At the LDA on r2SCAN+rVV10 geometries level, an isolated slab with 6 metal-atom layers built from bulk P42/nmc ZrO$_{2}$ in the (101) orientation (indexed on a 3.6 × 3.6 × 5.2 Å cell, with 2 H2O taken up on each face, doped with 2 Gd for Zr and 1 O vacancy per 45 Å² cell, dopants in the second cation layer) (remark: not checked against measurements; includes a lasting rearrangement of the host) shows a ΔE$_{sol}$ (host + bixbyite Gd$_{2}$O$_{3}$ → doped host + monoclinic ZrO$_{2}$) of -0.602 eV per Gd.